Calculations on N substituting for O (next to 3 Zr) in PbZrO3 (P21/c) (1 in 24) with r2SCAN yield a net spin magnetic moment per cell of 1 μ_B and a max. atomic spin moment m_s of 0.679 μ_B.
Calculations on Li_Mo in alpha-MoTe₂ (1 out of 8) with HSE06 (remark: doubtful) yield a net spin magnetic moment per cell of 1 μ_B.
With DD-r2SCANH, we obtain for Cl_S (next to 2 Ba, 3 K and 1 Th) in K₂BaThS₄ (P2/m, no. 10) (1 out of 16) (remark: doubtful) a net spin magnetic moment per cell of 0.000 μ_B and a max. atomic spin moment m_s of 0.000 μ_B.
Calculations on H substituting for O (6-fold site) in BaMgO2 (P4/nmm) (1 in 16) with PBEsol+D3(BJ) (remark: doubtful) yield a net spin magnetic moment per cell of 0.185 μ_B and a max. atomic spin moment m_s of 0.005 μ_B.
Calculations on Sb_Si in pyrite-type SiN₂ (1 out of 8) with r2SCAN+D4 yield a net spin magnetic moment per cell of 0.999 μ_B and a max. atomic spin moment m_s of 0.238 μ_B.
Calculations on Pb_Se× (next to 3 Mg and 3 Sn) in MgPbSnSe₃ (P3m1, no. 156) (54-atom supercell) with HSE06 (remark: doubtful: a hybrid seldom loses a moment, so this one has probably kept a false state from its start) yield a net spin magnetic moment per cell of 0.000 μ_B and a max. atomic spin moment m_s of 0.000 μ_B.
With WC, we obtain for Va_Ta× in TaVFe₄ (F-43m, no. 216) (24-atom supercell) (remark: doubtful: the result may owe much to the strain of another method's geometry) a net spin magnetic moment per cell of 20.34 μ_B and a max. atomic spin moment m_s of 1.738 μ_B.
Calculations on B substituting for Si in Ba2SiO4 (P21/m) (1 in 8) with MS-B86bl yield a net spin magnetic moment per cell of 1.003 μ_B and a max. atomic spin moment m_s of 0.530 μ_B.
Calculations on a neutral P vacancy in PBr5 (Pbcm) (48-atom cell) with LDA yield a net spin magnetic moment per cell of 1 μ_B and a max. atomic spin moment m_s of 0.239 μ_B.
Calculations on Vac_W× in hübnerite (MnWO₄) (24-atom supercell) with rSCAN yield a net spin magnetic moment per cell of 14 μ_B and a max. atomic spin moment m_s of 3.765 μ_B.
With r2SCAN, we obtain for Sr_Sc (site 1 of 3) in ordered Sc₀.₃₇₅Ga₀.₁₂₅Al₀.₅N (Cm, no. 8) (1 out of 6) a net spin magnetic moment per cell of 1 μ_B and a max. atomic spin moment m_s of 0.436 μ_B.
Calculations on Re_Si in chalcopyrite MgSiP₂ (I-42d, no. 122) (1 out of 8) with PBEsol+SOC (remark: doubtful: the moment doesn't fit the electron count, so bands are partly filled on this k-mesh) yield a net spin magnetic moment per cell of 0.874 μ_B, a max. atomic spin moment m_s of 0.436 μ_B and a maximum absolute site-resolved orbital moment m_orb of 0.006 μ_B.